First-principles data

vdW-DF gives As2BaGeO8 [C2/m] (+1.6% (001) biaxial strain) a calculated VBM–CBM gap of 2.89 eV. r2SCAN+rVV10 predicts that ordered CaS0.8Se0.2 [C2/m] (+2.25% shear, axes [001] and [010]) has a calculated VBM–CBM gap of 2.61 eV.